Task: estimate the r2SCAN+rVV10 result for cubic ordered Cs0.25Li0.75SnBr3 (space group Im-3).
Answer: mean atoms-in-molecules (AIM) basin volume for Cs 39.2 Å³, mean atoms-in-molecules (AIM) basin volume for Li 4.7 Å³, mean atoms-in-molecules (AIM) basin volume for Sn 23.0 Å³ and mean atoms-in-molecules (AIM) basin volume for Br 40.9 Å³

Q: What does r2SCAN+U give for monoclinic Sr2LaTi2O7 (space group Cm)?
A: The mean atoms-in-molecules (AIM) basin volume for Sr is 16.1 Å³, the mean atoms-in-molecules (AIM) basin volume for La is 18.6 Å³, the mean atoms-in-molecules (AIM) basin volume for Ti is 7.1 Å³ and the mean atoms-in-molecules (AIM) basin volume for O is 13.3 Å³.

Task: estimate the r2SCAN+U result for rhombohedral GaVF6 (space group R-3).
Answer: mean atoms-in-molecules (AIM) basin volume for Ga 6.4 Å³, mean atoms-in-molecules (AIM) basin volume for V 7.8 Å³ and mean atoms-in-molecules (AIM) basin volume for F 13.7 Å³

Task: estimate the r2SCAN+rVV10 result for C2H8Cl2N4NiS2 (space group Cc).
Answer: mean atoms-in-molecules (AIM) basin volume for Ni 12.8 Å³, mean atoms-in-molecules (AIM) basin volume for C 6.2 Å³, mean atoms-in-molecules (AIM) basin volume for N 16.0 Å³, mean atoms-in-molecules (AIM) basin volume for H 3.2 Å³, mean atoms-in-molecules (AIM) basin volume for S 28.0 Å³ and mean atoms-in-molecules (AIM) basin volume for Cl 31.5 Å³

Q: What does r2SCAN+rVV10 give for monoclinic C11H9N3O4 (space group P2_1/m)?
A: The mean atoms-in-molecules (AIM) basin volume for C is 8.8 Å³, the mean atoms-in-molecules (AIM) basin volume for H is 4.6 Å³, the mean atoms-in-molecules (AIM) basin volume for O is 16.9 Å³ and the mean atoms-in-molecules (AIM) basin volume for N is 14.9 Å³.

Q: What does r²SCAN give for orthorhombic Sr3Pt4As4 (space group Pmmm)?
A: The mean atoms-in-molecules (AIM) basin volume for Sr is 17.8 Å³, the mean atoms-in-molecules (AIM) basin volume for Pt is 24.4 Å³ and the mean atoms-in-molecules (AIM) basin volume for As is 21.6 Å³.

Q: What does r2SCAN+U give for monoclinic Y2CuFeO6 (space group P2_1/c)?
A: The mean atoms-in-molecules (AIM) basin volume for Y is 11.9 Å³, the mean atoms-in-molecules (AIM) basin volume for Cu is 8.5 Å³, the mean atoms-in-molecules (AIM) basin volume for Fe is 6.8 Å³ and the mean atoms-in-molecules (AIM) basin volume for O is 12.0 Å³.

Task: estimate the r²SCAN result for YPd (space group Pnma).
Answer: mean atoms-in-molecules (AIM) basin volume for Y 16.3 Å³ and mean atoms-in-molecules (AIM) basin volume for Pd 28.2 Å³

Task: estimate the r2SCAN+rVV10 result for monoclinic Y6AuTe3S2 (space group C2/m).
Answer: mean atoms-in-molecules (AIM) basin volume for Y 16.2 Å³, mean atoms-in-molecules (AIM) basin volume for Au 37.8 Å³, mean atoms-in-molecules (AIM) basin volume for Te 39.1 Å³ and mean atoms-in-molecules (AIM) basin volume for S 28.8 Å³

Q: What does r2SCAN+U give for triclinic FeAl2SnO6 (space group P1)?
A: The mean atoms-in-molecules (AIM) basin volume for Fe is 9.5 Å³, the mean atoms-in-molecules (AIM) basin volume for Al is 3.3 Å³, the mean atoms-in-molecules (AIM) basin volume for Sn is 10.1 Å³ and the mean atoms-in-molecules (AIM) basin volume for O is 12.1 Å³.

Q: What does r²SCAN give for rhombohedral Sc4Cu3In (space group R-3m)?
A: The mean atoms-in-molecules (AIM) basin volume for Sc is 12.0 Å³, the mean atoms-in-molecules (AIM) basin volume for Cu is 23.3 Å³ and the mean atoms-in-molecules (AIM) basin volume for In is 28.8 Å³.

Task: estimate the r²SCAN result for orthorhombic Zr6C4Sb (space group Cmcm).
Answer: mean atoms-in-molecules (AIM) basin volume for Zr 13.7 Å³, mean atoms-in-molecules (AIM) basin volume for C 15.4 Å³ and mean atoms-in-molecules (AIM) basin volume for Sb 29.9 Å³

Task: estimate the r2SCAN+rVV10 result for triclinic C30H22N8O2 (space group P-1).
Answer: mean atoms-in-molecules (AIM) basin volume for C 9.8 Å³, mean atoms-in-molecules (AIM) basin volume for H 5.4 Å³, mean atoms-in-molecules (AIM) basin volume for O 20.7 Å³ and mean atoms-in-molecules (AIM) basin volume for N 15.1 Å³

Q: What does r²SCAN give for hexagonal BaSnGe (space group P6_3/mmc)?
A: The mean atoms-in-molecules (AIM) basin volume for Ba is 30.0 Å³, the mean atoms-in-molecules (AIM) basin volume for Sn is 34.9 Å³ and the mean atoms-in-molecules (AIM) basin volume for Ge is 30.8 Å³.

Task: estimate the r2SCAN+rVV10 result for monoclinic potassamide (space group P2_1/m).
Answer: mean atoms-in-molecules (AIM) basin volume for K 20.7 Å³, mean atoms-in-molecules (AIM) basin volume for N 21.1 Å³ and mean atoms-in-molecules (AIM) basin volume for H 4.5 Å³

Q: What does r2SCAN+rVV10 give for HTeSe2 (space group C2/m)?
A: The mean atoms-in-molecules (AIM) basin volume for H is 7.6 Å³, the mean atoms-in-molecules (AIM) basin volume for Te is 25.9 Å³ and the mean atoms-in-molecules (AIM) basin volume for Se is 31.9 Å³.

Q: What does r2SCAN+U+rVV10 give for triclinic Fe2(NH3)10OCl4·8NH3 (space group P-1)?
A: The mean atoms-in-molecules (AIM) basin volume for Fe is 8.4 Å³, the mean atoms-in-molecules (AIM) basin volume for O is 16.0 Å³, the mean atoms-in-molecules (AIM) basin volume for N is 17.8 Å³, the mean atoms-in-molecules (AIM) basin volume for H is 3.8 Å³ and the mean atoms-in-molecules (AIM) basin volume for Cl is 32.2 Å³.

Q: What does r²SCAN give for tetragonal PrFeGe3 (space group I4mm)?
A: The mean atoms-in-molecules (AIM) basin volume for Pr is 20.3 Å³, the mean atoms-in-molecules (AIM) basin volume for Fe is 13.9 Å³ and the mean atoms-in-molecules (AIM) basin volume for Ge is 20.0 Å³.

Task: estimate the r²SCAN result for hexagonal Ca2Ni12Ge7 (space group P-6).
Answer: mean atoms-in-molecules (AIM) basin volume for Ca 12.3 Å³, mean atoms-in-molecules (AIM) basin volume for Ni 12.6 Å³ and mean atoms-in-molecules (AIM) basin volume for Ge 15.4 Å³

Q: What does r²SCAN give for tetragonal NiCu5Zn2 (space group P4/mmm)?
A: The mean atoms-in-molecules (AIM) basin volume for Ni is 12.0 Å³, the mean atoms-in-molecules (AIM) basin volume for Cu is 11.8 Å³ and the mean atoms-in-molecules (AIM) basin volume for Zn is 11.4 Å³.

Task: estimate the r²SCAN result for tetragonal BaYGa (space group P4/nmm).
Answer: mean atoms-in-molecules (AIM) basin volume for Ba 34.7 Å³, mean atoms-in-molecules (AIM) basin volume for Y 20.5 Å³ and mean atoms-in-molecules (AIM) basin volume for Ga 49.0 Å³

Q: What does r²SCAN give for cubic sodium hydride (space group Fm-3m)?
A: The mean atoms-in-molecules (AIM) basin volume for Na is 9.8 Å³ and the mean atoms-in-molecules (AIM) basin volume for H is 17.8 Å³.

Task: estimate the r²SCAN result for tetragonal Ba2Pd4AuIn3 (space group P-4m2).
Answer: mean atoms-in-molecules (AIM) basin volume for Ba 26.5 Å³, mean atoms-in-molecules (AIM) basin volume for Pd 24.3 Å³, mean atoms-in-molecules (AIM) basin volume for Au 25.8 Å³ and mean atoms-in-molecules (AIM) basin volume for In 22.2 Å³

Q: What does r²SCAN give for trigonal KBaScF6 (space group P-31c)?
A: The mean atoms-in-molecules (AIM) basin volume for K is 19.4 Å³, the mean atoms-in-molecules (AIM) basin volume for Ba is 27.1 Å³, the mean atoms-in-molecules (AIM) basin volume for Sc is 8.2 Å³ and the mean atoms-in-molecules (AIM) basin volume for F is 18.2 Å³.